Calculated properties

* ScZrZn2 (space group Cmcm), (010) surface, 14.0 Å film: r²SCAN surface energy 1.60 J/m²
* (11-20)-oriented Ti₂CeO₆ surface (space group #162), 10.1 Å slab: LDA+U (remark: doubtful: it includes the strain energy of another functional's geometry) surface energy 1.44 J/m²
* (110)-oriented Ti₃Ba₂Se₈ surface (space group #12), 19.8 Å slab: MACE-MPA-0 (machine-learned potential) surface energy 0.16 J/m²
* (001)-oriented SnNi₂As surface (space group #59), 13.0 Å slab: PBEsol surface energy 1.18 J/m²
* (010)-oriented AuNaSe₂ surface (space group #14), 12.5 Å slab: r2SCAN+SOC (remark: doubtful: it includes the strain energy of another functional's geometry) surface energy 0.74 J/m²
* (110)-oriented Pd₃Ti₂ surface (space group #63), 13.3 Å slab: PBEsol surface energy 1.96 J/m²
* (11-20)-oriented ZrHfCS surface (space group #160), 8.4 Å slab: HSE06 (remark: doubtful: it includes the strain energy of another functional's geometry) surface energy 2.47 J/m²
* (10-10)-oriented MnK₂GeF₆ surface (space group #148), 5.2 Å slab: PBEsol+U (remark: doubtful: it includes the strain energy of another functional's geometry) surface energy 0.36 J/m²
* (10-10)-oriented La₄AsTe₃ surface (space group #166), 3.8 Å slab: rev-vdW-DF2 (remark: doubtful: it includes the strain energy of another functional's geometry) surface energy 0.97 J/m²
* (001)-oriented Au₂PdHf surface (space group #59), 10.0 Å slab: MS0 (remark: doubtful: it includes the strain energy of another functional's geometry) surface energy 1.49 J/m²
* (001)-oriented Pt₂Th surface (space group #139), 7.2 Å slab: HSE06 (remark: doubtful: it includes the strain energy of another functional's geometry) surface energy 1.15 J/m²
* (110)-oriented Al₂SiSe surface (space group #122), 4.0 Å slab: LDA (remark: doubtful: it includes the strain energy of another functional's geometry) surface energy 0.68 J/m²
* Pd2TeSe6 (space group P-31m), (11-20) surface, 13.4 Å film: optPBE-vdW (remark: doubtful: it includes the strain energy of another functional's geometry) surface energy 0.34 J/m²
* (110)-oriented MoV surface (space group #221), 6.4 Å slab: HISS+SOC (remark: doubtful: it includes the strain energy of another functional's geometry) surface energy 3.32 J/m²
* (100)-oriented VO₂ surface (space group #87), 15.0 Å slab: SevenNet-l3i5 (machine-learned potential) surface energy 0.49 J/m²
* MgY5Sc4 (space group P4/mmm), (110) surface, 7.3 Å film: r²SCAN (remark: doubtful: it includes the strain energy of another functional's geometry) surface energy 1.10 J/m²
* (010)-oriented MgSrH₄ surface (space group #36), 19.9 Å slab: r2SCAN+rVV10 (remark: doubtful: it includes the strain energy of another functional's geometry) surface energy 0.47 J/m²
* (001)-oriented CdPb₄S₅ surface (space group #87), 8.8 Å slab: TM (remark: doubtful: it includes the strain energy of another functional's geometry) surface energy 0.33 J/m²
* (100)-oriented MnSr₂O₃Cl surface (space group #129), 9.6 Å slab: r2SCAN+rVV10 (remark: doubtful: it includes the strain energy of another functional's geometry) surface energy 1.05 J/m²
* (100)-oriented Mg₃Ge₂ surface (space group #96), 8.0 Å slab: HSE06 (remark: doubtful: it includes the strain energy of another functional's geometry) surface energy 0.62 J/m²
* (100)-oriented Cu₂La₄O surface (space group #139), 12.3 Å slab: SevenNet-0 (machine-learned potential) surface energy 0.50 J/m²
* Sc4HfAl2 (space group R-3m), (10-11) surface, 8.2 Å film: PET-OMAD-S (machine-learned potential) surface energy 1.51 J/m²
* (010)-oriented Mg₅CaSe₆ surface (space group #12), 17.6 Å slab: HISS+SOC (remark: doubtful: it includes the strain energy of another functional's geometry) surface energy 0.87 J/m²
* (0001)-oriented BiAs₃ surface (space group #166), 11.0 Å slab: WC (remark: doubtful: it includes the strain energy of another functional's geometry) surface energy 0.23 J/m²
* (010)-oriented CoPS surface (space group #14), 10.7 Å slab: PBEsol surface energy 1.71 J/m²
* (110)-oriented NiPdCo₄ surface (space group #38), 6.4 Å slab: r²SCAN (remark: doubtful: it includes the strain energy of another functional's geometry) surface energy 2.21 J/m²
* In2Se (space group P-3m1), (10-11) surface, 8.9 Å film: LDA (VWN) (remark: doubtful: it includes the strain energy of another functional's geometry) surface energy 0.49 J/m²
* (100)-oriented AgIBr₂ surface (space group #12), 11.0 Å slab: SevenNet-0+D3(BJ) (machine-learned potential) surface energy 0.18 J/m²
* Pd6SiSb2 (space group P-62m), (10-10) surface, 6.0 Å film: LDA (remark: doubtful: it includes the strain energy of another functional's geometry) surface energy 1.25 J/m²
* (10-10)-oriented Nb₃Ti₃Ge₂Si surface (space group #189), 11.8 Å slab: PBEsol surface energy 2.44 J/m²
* LiScPdGe (space group F-43m), (110) surface, 4.4 Å film: HSE06 (remark: doubtful: it includes the strain energy of another functional's geometry) surface energy 1.18 J/m²
* vacancy-ordered double perovskite Cs2TeBr6 (space group Fm-3m), (111) surface, 18.8 Å film: PBEsol surface energy 0.06 J/m²